Calculated properties

We ran PBEsol+DMFT on LaNiNb2O7F [P4/mmm, #123] and found that its largest lasting moment of a d shell in the paramagnet is 1.916 μB and its largest instantaneous moment of a d shell is 1.944 μB.